Simulation summary

Crystal  Space group  System  Theory  Remark  Result
Au1 In1 Te2  P21  -  DFT (PBEsol)  -  unit-cell parameter a 6.612 Å; lattice parameter b 4.450 Å; c-axis length 7.743 Å; mass per unit volume 8.265 g/cm^3; avg. NN distance rNN 2.668 Å; lattice angle β of the conventional cell 90.27 °
Br2 Cu1 Fe1 I2  C2  neutral He interstitial, 30-atom cell  DFT (r2SCAN)  not the ground state  net spin magnetisation per cell 25 μ_B; maximum site-projected spin moment 3.695 μ_B
Ag3 Ba4 Hf2 Li1 S10  P1  -  DFT (r2SCAN)  doubtful: it includes the strain energy of another functional's geometry  alloy formation enthalpy from the C2/m parent compounds Ba2Li2HfS5 and Ba2Ag2HfS5 7.333 meV per atom
molybdenum diarsenide (110)  C2/m  9.1 Å film  DFT (r2SCAN)  -  surface energy γ 1.12 J m-2
Ge2 Se3 Sn1 Y6  P-1  Ge-site Sb, 1 in 6  hybrid DFT (HSE06)  -  density of states within about 0.4 eV of the Fermi energy 0.150 states/eV per atom
Fe5 Ir1  Cmmm  -  HISS  -  net magnetization 2.58 Bohr magnetons per atom
Hf3 S4 Se2  P31m  two-dimensional crystal, 4 layers  r²SCAN+D3(BJ)  doubtful  electron affinity 5.03 eV
ordered Sc0.2In0.6Ga0.2N (11-20)  R3m  5.2 Å film  HISS  -  calculated bandgap energy 2.05 eV
NaBeZn3P3  Cm  -  DFT (PBEsol)  -  calculated bandgap energy 0.30 eV
Bi5 Ge1 Pt3 (10-10)  P31m  11.4 Å film  hybrid DFT (HSE06)  doubtful: it includes the strain energy of another functional's geometry  surface energy γ 0.63 J m-2
Sr3AlO  Pm-3m  -  HSE12  -  cell volume per atom 27.5 Å3/atom
Pt1 S4 Sn1  C2/m  -  rev-vdW-DF2  -  G_Hill 27.59 GPa; modulus of elasticity (Hill average) 68.50 GPa; Voigt-Reuss-Hill Poisson ratio ν_VRH 0.242
Mg3Nb6O11  P-3m1  As substituting for O (next to 1 Mg and 3 Nb), 1 in 22  DFT (PBEsol)  -  calculated ε(lowest unoccupied) − ε(highest occupied) 0.000 eV
Tl2CO3  C2/m  (001) surface, 19.2 Å film  TM  -  E_vac − E_VBM 5.50 eV
Pb3 Se3 Sn1 Te1  P4mm  -  TPSS  doubtful: it includes the strain energy of another functional's geometry  heat of formation -0.52 eV/atom
Ta1 V5 W6 (001)  Immm  6.5 Å film  DFT (PBEsol)  -  electron work function 4.90 eV